Simulation summary

According to DFT (PBE), TaNbP4 (Cm) (+0.75% uniaxial strain along [100]) has a volume of 16.1 Å³/atom.

At the PET-OMat-S (machine-learned potential) level, NbO₈Ti₃ (C2/m, monoclinic) (+0.75% equibiaxial strain in (001)) shows an energy relative to the unstrained cell of 1.085 meV/atom and a mean in-plane stress, positive in tension of 2.073 GPa.

According to DFT (PBE), MoW (Cmmm, orthorhombic) (uniaxial [001] strain of -1.6%) has a longest distance from Mo to its first shell of neighbours of 2.764 Å and a mean transverse strain of 0.503 %.

According to DFT (PBE), CoPdSi₄ (P4/mmm, tetragonal) has a density of states within about 0.2 eV of the Fermi level of 0.230 states/eV per atom.